Computed values

| Formula | Symmetry | System | Functional | Magnetic moment of Ca (in the lowest state) [μB] | Relaxation volume (in the lowest state) [Å³] | Shortest Ca-Al distance (in the lowest state) [Å] | Shortest Ca-Ru distance (in the lowest state) [Å] |
|---|---|---|---|---|---|---|---|
| Al3Ru2 | I4/mmm | Ca diffusion via vacancies, on Ru's site, paired with a vacancy of Ru | r²SCAN | 0 | 12.4 | 2.64 | 3.40 |